Calculated properties

HSE03 predicts that C54 TiGe$_{2}$ in Fddd, #70 (biaxially strained by +0.5% in the (001) plane) has a computed band gap of 0.00 eV. Experiment gives unstrained TiGe2 (Fddd) a band gap of 0 eV (metallic, no gap).